{"formula": "a-InGaZnO₄", "case": "Zn atom (bonded to 4 O; 3.68 Å from the defect) at interstitial H (charge -1; as H on metal; nearest metals Zn at 1.7 Å, Zn at 1.7 Å, Zn at 2.6 Å, Zn at 2.8 Å and Zn at 3.3 Å)", "xc": "r²SCAN", "remark": "such values missed their lab check; a learned potential made the glass; usually not the lowest form at this charge; includes a lasting rearrangement of the glass", "quadrupole coupling C_Q of ⁶⁷Zn [MHz]": -19.9, "field-gradient asymmetry η": 0.41}